crystal, symmetry, case, functional, cell volume per atom [Å^3/atom]
Y4Sb3S, Pmm2, -, PET-OMAD-S (machine-learned potential), 27.5
Ca2IrRhZn4, Amm2, -, PET-OMAD-S (machine-learned potential), 18.3
MnTcF6, Fm-3m, no spin, r2SCAN, 14.2
Zr3PtS6Se2, P3m1, -, rev-vdW-DF2, 22.6